Calculated properties

compound	case	functional	remark	vertical transition level relative to the a-ZrO2 valence band maximum, q = +1 → +2 [eV]	energy gained by relaxing the defect in charge state +2 from the geometry of charge state +1 [eV]	offset ΔQ of the potential energy minima in the configuration coordinate diagram, +2/+1 [amu^½ Å]
a-ZrO2/a-Al2O3 interface with a nearby oxygen vacancy	0.9 Å into the amorphous Al2O3 from interface 1, at a site bonded to 2 Al + 1 Zr	DFT-HSE06	one site in one model; a metastable level; includes a wider rearrangement of the stack; not converged with the cell's size; a lower structure may be missing; this method missed its lab check; includes rebonding	1.53	3.02	11.5